{"formula": "Al_Ga with an additional F near the a-SiO2/a-InGaZnO4 interface, model 2", "case": "6.4 Å deep in a-InGaZnO4, measured from interface 1", "xc": "HISS", "remark": "one site in one model; the passivant doesn't stay bonded at the defect; includes a wider rearrangement of the stack; its depth differs with its charge; the same calculation in HSE06 missed its lab check", "Fermi level above the amorphous InGaZnO4 VBM at which charge states +2 and -1 have equal formation energy [eV]": 1.86, "Fermi level above the amorphous InGaZnO4 VBM at which charge states +1 and -1 have equal formation energy [eV]": 1.87}
{"formula": "ZB ZnO containing 25% magnesium (cation basis)", "case": "stress-free, Zn36Mg12O48 SQS supercell, one configuration", "xc": "r2SCAN+rVV10", "volume per cation [Å^3]": 23.40}